crystal; case; functional; remark; Δ_rE for separately adsorbed species [eV]
Ru(tmm)(CO)* → Ru(CO)* + tmm* on the Ru(10-11) surface; tmm: trimethylenemethane; RPBE//rev-vdW-DF2; this method puts whole depositions too far uphill; 0.02
H transfer to the surface, SiH3OC(CH3)(CHC(CH3)(O))* → SiH2OC(CH3)(CHC(CH3)(O))* + H*, on Mo(110); -; r2SCAN+rVV10//rev-vdW-DF2; "not checked against measurements; a lower, chelated state may have been missed"; -0.47